Calculated properties

HSE06 run on CdTe [Pnma, #62] finished: calculated VBM–CBM gap = 1.69 eV [expt.: CdTe (β, F-43m): band gap 1.44 eV (300 K)]
HSE06 run on RhNiSi2 [P4mm, #99], germanium-for-silicon substitution (Ge(Si)) (next to 4 Ni, 2 Rh and 4 Si), 1 of 16 replaced finished: substitution energy E_sub = 0.57 eV
GGA-PBEsol run on Fe2Pt4Ni3(100) surface [C2/m, #12], t_film = 7.8 Å finished: surface energy per unit area = 2.33 J/m^2
HISS run on L12 Fe3Pt [Pm-3m, #221], tin-for-platinum substitution (Sn(Pt)), 1 of 8 replaced (remark: doubtful: the cells may be in different spin or electronic states, so their differences needn't come from the stated change) finished: DOS within ~0.4 eV of EF = 0.205 states/eV per atom, near-EF spin polarization = -9.01 %, net spin magnetic moment per cell = 75.46 μB, maximum spin magnetic moment on a single atom = 3.223 μB
r²SCAN run on Pb5S2Se3 [C2/m, #12], neutral lead on the sulfur site (Pb(S)), 30 atoms per supercell, pure elements as reference finished: E_f = 3.37 eV
PET-MAD-S 1.6 (machine-learned potential) run on Al8C3N4 [R-3m, #166], boron-for-carbon substitution (B(C)) (6-fold site), 1 of 9 replaced finished: substitution energy E_sub = 0.37 eV
vdW-DF-cx run on 4Hc-TaSe2, hafnium-for-tantalum substitution (Hf(Ta)) (site 1 of 2), 1 of 16 replaced (remark: doubtful: it includes the strain energy of another functional's geometry) finished: substitution energy E_sub = -0.73 eV
PET-OMat-S (machine-learned potential) run on LaPd4AlIn [I-4m2, #119] finished: formation enthalpy = -0.76 eV atom⁻¹